First-principles data

Task: estimate the r2SCAN with semicore states result for an In atom (bonded to 5 O at 2.06 to 2.26 Å) in amorphous 3:1:2 indium-gallium-zinc oxide (defect-free, quenched sample 6) (remark: such values missed their lab check, which had only other elements; a learned potential made the glass).
Answer: ¹¹⁵In quadrupolar coupling constant C_Q -351 MHz